According to DD-r²SCANH, a gallium dopant on a silicon site (Ga_Si) (site 2 of 5) in GeSi5 in P-6m2, #187 (1 in 40) has a calculated gap between filled and empty levels of 0.000 eV. According to r2SCAN meta-GGA, the Zn3Rh2Ca4 (001) surface in C2/m, #12 (13.1 Å film) (remark: doubtful) has a density of states within about 0.2 eV of the Fermi level of 0.593 states/eV per atom. According to HSE06 hybrid DFT, the NbHf2TiC4 (11-20) surface in R3m, #160 (6.4 Å film) (remark: doubtful: it includes the strain energy of another functional's geometry) has a surface energy of 3.63 J/m2. According to HISS, neutral lead on the cadmium site (Pb_Cd) (site 4 of 5) in Cd5PbS3Te3 in Cm, #8 (36-atom cell) has a calculated widest gap near the Fermi level of 2.016 eV and a calculated gap between filled and empty levels of 2.016 eV. At the r2SCAN meta-GGA level, the Sn2SrGe2 (11-20) surface in P-3m1, #164 (9.6 Å film) shows a surface energy of 0.53 J/m2. At the HSE06 hybrid DFT level, CuRuW2Nb4 in R-3m, #166 shows a density of states within about 0.4 eV of the Fermi level of 0.434 states/eV per atom. At the DFT (PBEsol) level, a calcium dopant on a niobium site (Ca_Nb) in A15 AuNb3 (1 in 24) shows a substitution energy of 1.28 eV. According to r²SCAN+SOC, a lead dopant on a zirconium site (Pb_Zr) in Zr3O in R-3c, #167 (1 in 24) has a density of states within about 0.4 eV of the Fermi level of 0.577 states/eV per atom. At the r2SCAN meta-GGA level, the Ni2CoFe2 (0001) surface in R-3m, #166 (10.1 Å film) shows a net magnetic moment of 1.78 μB/atom. At the MACE-MPA-0 (machine-learned potential) level, Al2Ag3NiTi6 in I4mm, #107 shows a volume of 16.2 Å³/atom. According to MS1, neutral selenium on the bismuth site (Se_Bi) in β-KP2BiSe6 (40-atom cell) has a net spin moment of the cell of 0.998 μB and a largest spin moment on one atom of 0.279 μB. According to r2SCAN meta-GGA, the Al3La3Si (010) surface in Imm2, #44 (6.6 Å film) has a surface energy of 1.18 J/m2. At the r2SCAN meta-GGA level, P substituting for N (site 2 of 2) in Ta2N in P-31m (1 in 9) shows a substitution energy of 3.05 eV. According to HSE06 hybrid DFT, a neutral W vacancy (next to 3 Ta and 5 W) in TaW4Mo in P-3m1 (36-atom cell) has a density of states within about 0.4 eV of the Fermi level of 0.376 states/eV per atom. At the r2SCAN meta-GGA level, the neutral rubidium self-interstitial (Rb_i) in glaserite-type Ru2NaRb3O8 (28-atom cell) shows a calculated widest gap near the Fermi level of 0.654 eV and a calculated gap between filled and empty levels of 0.000 eV. At the HISS level, the (001) surface of MoRh2 in Pnma (12.3 Å film) shows a work function of 4.29 eV.